Simulation summary

DFT-r2SCAN gives the threading edge (a-type) dislocation in hexagonal aluminum nitride (space group P63mc, #186) (Burgers vector 1/3⟨11-20⟩, line along [0001], glide plane (1-100), core structure: 4 ring, dipole array with cores 18 Å apart) (remark: not checked against measurements; microscopy shows another core structure) a shortest Al-N bond length at the dislocation core of 1.82 angstrom and a maximum Al–N bond length at the dislocation core of 2.23 angstrom.